First-principles data

Task: estimate the rMGGAC result for RbBrCl2 in R-3m.
Answer: calculated band-gap energy 3.21 eV